{"compound": "triclinic V₂KSe₄", "space_group": "P1̄", "method": "DFT (PBE)", "ΔH_f [eV per atom]": -0.89}
{"compound": "orthorhombic Fe₂Ca₃LiN₃", "space_group": "Cccm", "method": "DFT (r2SCAN)", "ΔH_f [eV per atom]": -0.72}
{"compound": "triclinic W₂CuLi₂O₈", "space_group": "P1̄", "method": "DFT (PBE)", "ΔH_f [eV per atom]": -1.95}
{"compound": "CeIr2B2C", "space_group": "I4/mmm", "method": "DFT (r2SCAN)", "ΔH_f [eV per atom]": -0.69}